Simulation summary

1. tetragonal Co<sub>2</sub>TaAl (P4/mmm), in the Ti<sub>2</sub>TaAl lattice: PBEsol near-Fermi-level density of states (DOS, window half-width ≈ 0.2 eV) 0.744 states/eV per atom, average Fermi velocity 2.198 10⁵ m/s, spin polarization near the Fermi level -26.84 %, polycrystalline shear modulus in the Voigt-Reuss-Hill approximation 39.01 GPa, aggregate Young's modulus Y (VRH) 92.35 GPa, elastic stiffness coefficient c<sub>11</sub> 101.9 GPa